DFT results

compound & system & theory & remark & calculated E_g [eV] \\
\hline
anatase-type TiO2–ZrO2 superlattice with (001) stacking & alternating 5 and 1 cation planes, zero stress, space group C2 & HSE06 on r2SCAN+rVV10 geometries & not checked against measurements & 3.60 \\